Within scalar-relativistic r²SCAN, an isolated neutral Rh–Tl atom pair (lowest-energy spin-unrestricted solution found) is found to have a net number of unpaired spins (1.8 Å apart) of 0.00, a net number of unpaired spins (2.2 Å apart) of 2 and a net number of unpaired spins (2.4 Å apart) of 2. Within scalar-relativistic r²SCAN, an isolated neutral He–F atom pair (lowest-energy spin-unrestricted solution found) is found to have a net number of unpaired spins (2 Å apart) of 1 and a net number of unpaired spins (2.2 Å apart) of 1. an isolated neutral Fe–Ni atom pair (lowest-energy spin-unrestricted solution found) was studied in scalar-relativistic MP2 (remark: unlike r2SCAN's), where its net number of unpaired spins (1.3 Å apart) equals 2 and its net number of unpaired spins (2 Å apart) equals 6. Within scalar-relativistic r²SCAN, an isolated neutral Mn–Pb atom pair (lowest-energy spin-unrestricted solution found) is found to have a net number of unpaired spins (0.35 Å apart) of 1, a net number of unpaired spins (0.4 Å apart) of 1, a net number of unpaired spins (0.45 Å apart) of 1, a net number of unpaired spins (0.5 Å apart) of 1, a net number of unpaired spins (0.6 Å apart) of 1 and a net number of unpaired spins (0.7 Å apart) of 1. an isolated neutral Fe–Sb atom pair (lowest-energy spin-unrestricted solution found) was studied in scalar-relativistic CCSD(T) (remark: unlike r2SCAN's), where its net number of unpaired spins (1 Å apart) equals 1, its net number of unpaired spins (1.3 Å apart) equals 1 and its net number of unpaired spins (1.8 Å apart) equals 1. an isolated neutral C–Ti atom pair (lowest-energy spin-unrestricted solution found) was studied in scalar-relativistic MP2 (remark: unlike r2SCAN's), where its net number of unpaired spins (0.4 Å apart) equals 2, its net number of unpaired spins (0.45 Å apart) equals 2 and its net number of unpaired spins (0.5 Å apart) equals 2. an isolated neutral Mg–Ag atom pair (lowest-energy spin-unrestricted solution found) was studied in scalar-relativistic MP2 (remark: unlike r2SCAN's), where its net number of unpaired spins (0.7 Å apart) equals 3 and its net number of unpaired spins (1 Å apart) equals 3. an isolated neutral B–Cr atom pair (lowest-energy spin-unrestricted solution found) was studied in scalar-relativistic CCSD(T) (remark: unlike r2SCAN's), where its net number of unpaired spins (1.6 Å apart) equals 3. Within scalar-relativistic MP2, a system of two uncharged Kr atoms in free space (lowest-energy spin-unrestricted solution found) (remark: unlike r2SCAN's) is found to have a net number of unpaired spins (1.2 Å apart) of 0.00. an isolated neutral Ne–Te atom pair (lowest-energy spin-unrestricted solution found) was studied in scalar-relativistic r²SCAN, where its net number of unpaired spins (1.1 Å apart) equals 0.00, its net number of unpaired spins (1.2 Å apart) equals 0.00, its net number of unpaired spins (1.3 Å apart) equals 0.00, its net number of unpaired spins (1.4 Å apart) equals 0.00, its net number of unpaired spins (1.5 Å apart) equals 0.00 and its net number of unpaired spins (1.6 Å apart) equals 0.00. an isolated neutral Te–Hg atom pair (lowest-energy spin-unrestricted solution found) was studied in scalar-relativistic r²SCAN, where its net number of unpaired spins (1 Å apart) equals 0.00, its net number of unpaired spins (1.1 Å apart) equals 0.00, its net number of unpaired spins (1.2 Å apart) equals 0.00, its net number of unpaired spins (1.3 Å apart) equals 0.00, its net number of unpaired spins (1.4 Å apart) equals 0.00 and its net number of unpaired spins (1.5 Å apart) equals 0.00. an isolated pair of neutral Ga and Ta atoms (lowest electronic state found, spin-unrestricted) was studied in scalar-relativistic ωB97M-V (remark: unlike r2SCAN's), where its net number of unpaired spins (0.35 Å apart) equals 0.00, its net number of unpaired spins (1.6 Å apart) equals 0.00, its net number of unpaired spins (1.8 Å apart) equals 0.00, its net number of unpaired spins (2 Å apart) equals 0.00 and its net number of unpaired spins (2.2 Å apart) equals 4. an isolated neutral Xe–Re atom pair (lowest-energy spin-unrestricted solution found) was studied in scalar-relativistic r²SCAN, where its net number of unpaired spins (0.9 Å apart) equals 1, its net number of unpaired spins (1 Å apart) equals 1, its net number of unpaired spins (1.1 Å apart) equals 1, its net number of unpaired spins (1.2 Å apart) equals 3, its net number of unpaired spins (1.3 Å apart) equals 3 and its net number of unpaired spins (1.4 Å apart) equals 3. Within scalar-relativistic LDA, an isolated pair of neutral Ti and I atoms (lowest electronic state found, spin-unrestricted) (remark: unlike r2SCAN's) is found to have a net number of unpaired spins (1 Å apart) of 1, a net number of unpaired spins (1.3 Å apart) of 3, a net number of unpaired spins (1.5 Å apart) of 1 and a net number of unpaired spins (2 Å apart) of 1. an isolated pair of neutral Ge and Xe atoms (lowest electronic state found, spin-unrestricted) was studied in scalar-relativistic PBE0 (remark: unlike r2SCAN's), where its net number of unpaired spins (0.35 Å apart) equals 2 and its net number of unpaired spins (0.4 Å apart) equals 2. an isolated neutral Ne–Lu atom pair (lowest-energy spin-unrestricted solution found) was studied in scalar-relativistic r²SCAN, where its net number of unpaired spins (0.25 Å apart) equals 1, its net number of unpaired spins (0.3 Å apart) equals 1, its net number of unpaired spins (0.35 Å apart) equals 1, its net number of unpaired spins (0.4 Å apart) equals 1, its net number of unpaired spins (0.45 Å apart) equals 1 and its net number of unpaired spins (0.5 Å apart) equals 1. an isolated pair of neutral Sc atoms (lowest electronic state found, spin-unrestricted) was studied in scalar-relativistic r²SCAN, where its net number of unpaired spins (0.2 Å apart) equals 0.00, its net number of unpaired spins (0.25 Å apart) equals 2, its net number of unpaired spins (0.3 Å apart) equals 2, its net number of unpaired spins (0.35 Å apart) equals 0.00, its net number of unpaired spins (0.4 Å apart) equals 0.00 and its net number of unpaired spins (0.45 Å apart) equals 0.00. Within scalar-relativistic CCSD(T), an isolated neutral Ru–Xe atom pair (lowest-energy spin-unrestricted solution found) (remark: unlike r2SCAN's) is found to have a net number of unpaired spins (0.5 Å apart) of 2. Within scalar-relativistic r²SCAN, an isolated neutral K–Cr atom pair (lowest-energy spin-unrestricted solution found) is found to have a net number of unpaired spins (1.1 Å apart) of 3, a net number of unpaired spins (1.2 Å apart) of 3, a net number of unpaired spins (1.3 Å apart) of 3, a net number of unpaired spins (1.4 Å apart) of 3, a net number of unpaired spins (1.5 Å apart) of 5 and a net number of unpaired spins (1.6 Å apart) of 5. an isolated neutral Fe–Cu atom pair (lowest-energy spin-unrestricted solution found) was studied in scalar-relativistic r²SCAN, where its net number of unpaired spins (0.7 Å apart) equals 3, its net number of unpaired spins (0.8 Å apart) equals 3, its net number of unpaired spins (0.9 Å apart) equals 3, its net number of unpaired spins (1 Å apart) equals 3, its net number of unpaired spins (1.1 Å apart) equals 3 and its net number of unpaired spins (1.2 Å apart) equals 3. an isolated pair of neutral Na and Ba atoms (lowest electronic state found, spin-unrestricted) was studied in scalar-relativistic PBE0 (remark: unlike r2SCAN's), where its net number of unpaired spins (0.5 Å apart) equals 3 and its net number of unpaired spins (0.9 Å apart) equals 1. Within scalar-relativistic r²SCAN, an isolated neutral Ni–Bi atom pair (lowest-energy spin-unrestricted solution found) (remark: spin-contaminated, so the true ground state's may differ) is found to have a net number of unpaired spins (0.35 Å apart) of 3. an isolated neutral Te–Lu atom pair (lowest-energy spin-unrestricted solution found) was studied in scalar-relativistic r²SCAN, where its net number of unpaired spins (0.4 Å apart) equals 1, its net number of unpaired spins (0.45 Å apart) equals 1, its net number of unpaired spins (0.5 Å apart) equals 1, its net number of unpaired spins (0.6 Å apart) equals 1, its net number of unpaired spins (0.7 Å apart) equals 1 and its net number of unpaired spins (0.8 Å apart) equals 1. Within scalar-relativistic r²SCAN, an isolated neutral Cl–Cr atom pair (lowest-energy spin-unrestricted solution found) is found to have a net number of unpaired spins (1.8 Å apart) of 5 and a net number of unpaired spins (2 Å apart) of 5.